First-principles data

Q: What does DD-PBE0 on HSE06 geometries give for C on O's site next to Nb on Zr's site in monoclinic ZrO2 (P21/c) (charge 0, spin 1/2, on the O site with 4 Zr at a mean 2.21 Å, about C1 symmetry, nucleus: Nb with 6 O at 1.94 to 2.33 Å and 1 C at 2.01 Å, part of the defect, 2.01 Å from the atom with the most spin) (remark: not checked against measurements; this charge is never the stable one)?
A: The eQV_zz/h of the ⁹³Nb nucleus is 95.7 MHz.

Task: estimate the r²SCAN on HSE06 geometries result for the F-Nb pair (F_i–Nb_Hf) in monoclinic HfO2 (charge -1, spin 1/2, about C1 symmetry, nucleus: Nb with 7 O at 2.02 to 2.35 Å and 1 F at 2.50 Å, part of the defect and with the most spin) (remark: not checked against measurements).
Answer: eQV_zz/h of the ⁹³Nb nucleus 77.2 MHz